Calculated properties

We ran GGA-PBEsol on Li2NbBiO6 (R3) (+2% (0001) biaxial strain) and found that its strain normal to the (0001) plane is 0.118 %.
When NbMo3Se8 (Pmm2) (-3% axial strain in the [001] direction) is calculated with PW91, the density of states within about 0.4 eV of the Fermi level is 0.281 states/eV per atom.
When Ba2OI2 (Cmmm) is calculated with HSE06@PBE, the calculated band gap is 3.62 eV.
When AgAlMo2O8 (P2/c) is calculated with r²SCAN, the density is 5.538 g/cm³, the mean distance to the nearest neighbour is 1.850 Å, the lattice constant a is 9.909 Å, the lattice constant b is 5.677 Å, the lattice constant c is 4.848 Å and the β of the conventional cell is 90.48 °.